* YMn3Si2 [C2/m]: r²SCAN bulk modulus B 79 GPa
* CaGaGe2Pd [No. 107]: r²SCAN bulk modulus B 81 GPa